Computed values

Within r2SCAN+rVV10, initially bare rutile TiO2(110), after replacing 1.7 O per nm² by 2 Br each (1.15 nm² cell) (remark: a rebuilt layer, which a real surface needn't reach; from a provisional projection; sensitive to the slab's thickness) is found to have a mean Br-Ti ICOHP for added Br bonded to 1 Ti of -4.52 eV and an ICOBI bond index of the Br–Ti bonds, averaged over added Br with Ti coordination number 1 of 1.11.